Crystal, System, Functional, Remark, e²qQ/h for ¹¹B [MHz], Asymmetry parameter η, N↑ − N↓ in the atom's Voronoi cell [electrons], s-orbital spin population in the atom's PAW sphere [electrons], net p-electron spin within the atom's projector augmented-wave sphere [electrons]
zinc-blende BN, "B interstitial, charge 0, spin 1/2, about C2v symmetry, nucleus: B with 3 N at 1.54 to 1.57 Å and 1 B at 1.55 Å, 2.33 Å from the atom with the most spin, mean of 2 alike", HSE, -, -1.69, 0.21, 0.134, 0.022, 0.108
alpha-quartz SiO2, "P substitutional on Si complexed with a B substitutional on Si, charge -1, spin 1/2, about C1 symmetry, nucleus: B with 4 O at 1.46 to 1.49 Å, part of the defect, 2.83 Å from the atom with the most spin", HSE, this charge is never the stable one, 0.30, 0.84, -0.001, -0.001, -0.002